Calculated properties

Task: estimate the mBJ result for BeAgVO4 [I-4].
Answer: calculated band gap 2.3 eV